DFT results

Nb2IrPd, (110) film, about 8 Å thick
functional: vdW-DF2
workfunction: 4.00 eV